1. V3Co7 [C2/m], -1% biaxial strain in the (100) plane: DFT-PBEsol DOS within ~0.2 eV of E$_F$ 0.957 states/eV per atom, strain energy 3.439 meV/atom, avg. in-plane stress (+ = tension) -5.235 GPa
2. Zr$_2$Co$_2$Ni [Immm], (001)-plane biaxial strain: +1.6%: DFT-r2SCAN (remark: doubtful) maximum distance from Co to its first-shell neighbors 2.851 Å